DFT results

- monoclinic CdCsNaO2 (C2/m, no. 12): r2SCAN meta-GGA (remark: without LO-TO splitting) top zone-centre optical mode 466 1/cm
- monoclinic Cs4Cu4SeTe3 (Cm, no. 8), -4.5% uniaxial strain along [100], other dimensions held: PBEsol+D3 E(ε) − E(0) 6.403 meV per atom, tension-positive uniaxial stress -1.264 GPa
- rhombohedral Ag2Br6GeSn (R3, no. 146), -4.5% uniaxial strain along [0001], other dimensions held: DFT-LDA calculated minimum vertical band gap 2.365 eV
- rhombohedral MgPb3S2Se2 (R-3m, no. 166): MACE-MPA-0 (machine-learned potential) polycrystalline shear modulus in the Voigt-Reuss-Hill approximation 21.26 GPa, Hill Young's modulus E_H 55.89 GPa, elastic stiffness c11 69.05 GPa, elastic stiffness c12 36.33 GPa, elastic stiffness c13 40.58 GPa, elastic stiffness c33 81.07 GPa
- hexagonal AlGaN3Sc (P6_3mc, no. 186): DFT (PBEsol) lowest zone-center optical phonon frequency (negative if imaginary) 62.15 1/cm, ε_∞ (isotropic average) 5.923, average lattice thermal conductivity at 300 K 63.44 W/(m K), lattice thermal conductivity κ_⊥ (normal to c) at 300 K 79.52 W/(m K), c-axis κ_lat at 300 K 31.25 W/(m K), lattice thermal conductivity (κ_xx + κ_yy + κ_zz)/3 at 300 K with one isotope per element 65.15 W/(m K)
- trigonal ordered Hg0.125Zn0.875S (P3m1, no. 156): DFT (PBEsol) calculated VBM–CBM gap 0.98 eV
- Ag3AsS4 (I-42m): r2SCAN meta-GGA (remark: without LO-TO splitting) top zone-centre optical mode 361 1/cm
- tetragonal Al2GaIn3Sb6 (P-4m2, no. 115): DFT (PBEsol) θ_D from elastic constants 227.4 K
- tetragonal GaHf4Pb (I422, no. 97): MACE-MPA-0 (machine-learned potential) B_0 111 GPa
- SrZn2As2 (P-3m1): revTPSS average volume per atom 22.1 Å³/atom
- tetragonal LaPtSi (I4_1md, no. 109), -0.5% biaxial strain in the (001) plane: r2SCAN meta-GGA lowest zone-center optical phonon frequency (negative if imaginary) 70.53 1/cm
- orthorhombic Cu2GeSe2Te (Imm2, no. 44): r2SCAN meta-GGA average volume per atom 23.2 Å³/atom
- tetragonal CHf3N2Zr (I4mm, no. 107): r2SCAN meta-GGA density of states N(E) averaged over approximately E_F ± 0.2 eV 0.469 states/eV per atom
- monoclinic diarsenic triselenide (As2Se3) (C2/m, no. 12), +3% uniaxial strain along [100], other dimensions held: PET-OMat-S+D3(BJ) (machine-learned potential) E(ε) − E(0) 2.788 meV per atom, tension-positive uniaxial stress 1.150 GPa
- triclinic AlCdGaSe3Te (P1, no. 1): evGW0@r2SCAN calculated minimum vertical band gap 2.949 eV
- TiAlC2 (P4/mmm), on the lattice of HfAlC2: DFT (PBEsol) lowest zone-center optical phonon frequency (negative if imaginary) 144.5 1/cm